DFT results

an isolated pair of neutral Br and Rb atoms, lowest electronic state found, spin-unrestricted by scalar-relativistic LDA (remark: unlike r2SCAN's) -> net number of unpaired spins (1.2 Å apart) 0.00, net number of unpaired spins (1.6 Å apart) 0.00
single gas-phase pair of neutral Mo and Cs atoms, unrestricted formalism, lowest electronic state obtained by scalar-relativistic ωB97M-V (remark: unlike r2SCAN's) -> net number of unpaired spins (1.2 Å apart) 1
an isolated pair of neutral Se and Ba atoms, lowest electronic state found, spin-unrestricted by scalar-relativistic LDA (remark: unlike r2SCAN's) -> net number of unpaired spins (1.4 Å apart) 0.00
single gas-phase pair of neutral O and In atoms, unrestricted formalism, lowest electronic state obtained by scalar-relativistic r2SCAN -> net number of unpaired spins (1.1 Å apart) 1, net number of unpaired spins (1.2 Å apart) 1, net number of unpaired spins (1.3 Å apart) 1, net number of unpaired spins (1.4 Å apart) 1, net number of unpaired spins (1.5 Å apart) 1, net number of unpaired spins (1.6 Å apart) 1
an isolated pair of neutral K and I atoms, lowest electronic state found, spin-unrestricted by scalar-relativistic MP2 (remark: unlike r2SCAN's) -> net number of unpaired spins (1.3 Å apart) 0.00
single gas-phase pair of neutral Nb and Sb atoms, unrestricted formalism, lowest electronic state obtained by scalar-relativistic r2SCAN (remark: spin-contaminated, so the true ground state's may differ) -> net number of unpaired spins (2.4 Å apart) 2
Cs + Cs system (two neutral atoms in free space), unrestricted formalism, lowest electronic state obtained by scalar-relativistic r2SCAN -> net number of unpaired spins (3.75 Å apart) 0.00, net number of unpaired spins (4 Å apart) 0.00
single gas-phase pair of neutral He and B atoms, unrestricted formalism, lowest electronic state obtained by scalar-relativistic ωB97M-V (remark: unlike r2SCAN's) -> net number of unpaired spins (0.9 Å apart) 1
single gas-phase pair of neutral Ga and Au atoms, unrestricted formalism, lowest electronic state obtained by scalar-relativistic ωB97M-V (remark: unlike r2SCAN's) -> net number of unpaired spins (1.2 Å apart) 0.00
single gas-phase pair of neutral Ti and Hg atoms, unrestricted formalism, lowest electronic state obtained by scalar-relativistic LDA (remark: unlike r2SCAN's) -> net number of unpaired spins (0.6 Å apart) 2
single gas-phase pair of neutral Ca and W atoms, unrestricted formalism, lowest electronic state obtained by scalar-relativistic ωB97M-V (remark: unlike r2SCAN's) -> net number of unpaired spins (1.4 Å apart) 2, net number of unpaired spins (1.5 Å apart) 2, net number of unpaired spins (1.6 Å apart) 2, net number of unpaired spins (1.8 Å apart) 2
single gas-phase pair of neutral Cs and Lu atoms, unrestricted formalism, lowest electronic state obtained by scalar-relativistic Hartree-Fock (remark: unlike r2SCAN's) -> net number of unpaired spins (0.45 Å apart) 2, net number of unpaired spins (0.5 Å apart) 2, net number of unpaired spins (1.2 Å apart) 4, net number of unpaired spins (1.3 Å apart) 4, net number of unpaired spins (1.4 Å apart) 4, net number of unpaired spins (1.5 Å apart) 4